With r2SCAN+rVV10, we obtain for rutile TiO2 with 2 Ga for Ti and 1 O vacancy in 8 formula units (lowest arrangement found, (110) film clamped to the lattice of MoO2, space group P1) (remark: not checked against measurements; for one orientation of the dopants; the film keeps a shear from its dopants' order) a strain applied to the film plane via the basal-plane lattice parameter (tension positive) of 5.84 % and an εin-plane imposed through lattice constant c (tensile strain positive) of -6.49 %.
With r2SCAN+rVV10, we obtain for TiO2 in the rutile structure with Al on 2 of the Ti sites and 1 O site left vacant in 8 formula units (lowest arrangement found, (101) film strained 50% of the way to the lattice of RuO2, space group P1) (remark: not checked against measurements; the film keeps a shear from its dopants' order) a strain applied to the film plane via the basal-plane lattice parameter (tension positive) of -0.75 % and an εin-plane imposed through lattice constant c (tensile strain positive) of 2.58 %.
With LDA, we obtain for rutile TiO2 with 1 Al for Ti and 1 interstitial H in 8 formula units (lowest arrangement found, (101) film clamped to the lattice of IrO2, space group P1) (remark: not checked against measurements; for one orientation of the dopants; the film keeps a shear from its dopants' order) a strain applied to the film plane via the basal-plane lattice parameter (tension positive) of -2.19 % and an εin-plane imposed through lattice constant c (tensile strain positive) of 7.76 %.
Calculations on rutile TiO2 with 1 Mg for Ti and 1 O vacancy in 8 formula units (lowest arrangement found, (101) film clamped to the lattice of SnO2, space group P1) with LDA (remark: not checked against measurements; for one orientation of the dopants; the film keeps a shear from its dopants' order) yield a strain applied to the film plane via the basal-plane lattice parameter (tension positive) of 3.50 % and an εin-plane imposed through lattice constant c (tensile strain positive) of 8.13 %.
Calculations on TiO2 in the rutile structure with Al on 2 of the Ti sites and 1 O site left vacant in 8 formula units (lowest arrangement found, (101) film clamped to the lattice of SnO2, space group P1) with PBEsol (remark: not checked against measurements; the film keeps a shear from its dopants' order) yield a strain applied to the film plane via the basal-plane lattice parameter (tension positive) of 4.86 % and an εin-plane imposed through lattice constant c (tensile strain positive) of 8.95 %.
With PBEsol, we obtain for TiO2 in the rutile structure with Mg on 1 of the Ti sites and 1 O site left vacant in 8 formula units (lowest arrangement found, (110) film clamped to the lattice of MoO2, space group P1) (remark: not checked against measurements; for one orientation of the dopants; the film keeps a shear from its dopants' order) a strain applied to the film plane via the basal-plane lattice parameter (tension positive) of 5.12 % and an εin-plane imposed through lattice constant c (tensile strain positive) of -6.73 %.